Calculated properties

Task: estimate the rev-vdW-DF2 result for a single P atom adsorbed on monolayer MoSe₂ (remark: the same calculation in r2SCAN+rVV10 missed its lab check on barriers).
Answer: activation energy for adatom hopping along the easiest direction 0.355 eV

Q: What does RPBE//r²SCAN+rVV10 give for the removal of one surface atom as IrO3(g) on Ir(111) surface carrying 5.2 adsorbed oxygen atoms per nm², with no termination before adsorption (0.76 nm² surface cell) (remark: not checked against measurements; an upper bound)?
A: The removal energy of the most easily removed site found, with surface species providing any ligands is 4.33 eV.

Q: What does DD-RSH-CAM give for interstitial As in ZrO2 [Pca21] (remark: the guest may have taken a host atom's site; this charge state isn't settled)?
A: The shortest As–Zr bond length, q = -5 is 2.49 Å.

Task: estimate the rev-vdW-DF2 result for the reaction CH3CH2OH* → CH3CH2O* + H* on Mo(110) precovered with 1.8 CH2CHCHCH2 per nm² (1.12 nm² cell) (remark: not checked against measurements; the layer has a lower arrangement that the search missed).
Answer: reaction energy at infinite separation of the adsorbed species -1.73 eV

Task: estimate the ωB97M-V/SMD//B3LYP-D4 result for the aqueous cleavage of the Si-N bond of Si(OSiH3)3-NHSiH3 (a cluster model of silicon oxynitride) by OH⁻ with N(CH3)4⁺ (3 further explicit waters, etchant at 1 mol/L, its parts already together, associative path) (remark: this method missed its lab check).
Answer: relative electronic energy of the pre-reactive complex (separated reactants set to zero) -42.8 kJ/mol, ΔE_elec of TS1 (Si-O formation) vs. separated reactants -49.8 kJ/mol, electronic energy of the adduct intermediate relative to the separated reactants -109.4 kJ/mol, electronic energy change from the separated reactants to the second transition state, in which the Si–N bond is cleaved and 2 H transfers take place -45.8 kJ/mol and electronic energy change from the isolated reactants to the product complex -118.2 kJ/mol

Q: What does r²SCAN give for an O vacancy near the SiO₂/polar-Al₀.₂₅Ga₀.₇₅N interfaces (4.7 Å inside the a-SiO₂ layer, measured from interface 2 with the N-face (0001̄) of Al₀.₂₅Ga₀.₇₅N, site bonded to 2 Si atoms, with the Fermi level at the Al₀.₂₅Ga₀.₇₅N VBM and the O₂ molecule as the chemical-potential reference) (remark: one site in one model; its rebonding leaves an atom further out short of a bond; not checked against measurements)?
A: The formation energy (q = +2) is 3.62 eV and the formation energy (q = +1) is 5.24 eV.

Task: estimate the harmonic transition-state theory on rev-vdW-DF2 result for the reaction Cu(acac)* → Cu(CH3C(O)CHC(CH2)O)* + H* on Al/Cu-terminated θ-CuAl2(101) (acac: acetylacetonate) (remark: this method missed its lab check on barriers; a lower minimum than the products' lies just after the saddle).
Answer: common logarithm of the rate constant of the back reaction in s⁻¹ per site, at 300 °C and unit coverages 6.0

Q: What does DD-r²SCAN give for the complex formed by Mg replacing Zn and the F interstitial in IGZO (InGaZnO₄) [P2/m] (cation-ordered structure, total magnetic moment 2 μB for q = +1 and 1 μB for q = 0, metastable configuration at q = 0) (remark: the same atoms are lower as another defect; the spin is unsure)?
A: The total mass-weighted distortion ΔQ (+1/0) is 3.61 amu^½ Å and the max. atomic displacement, +1/0 is 0.24 Å.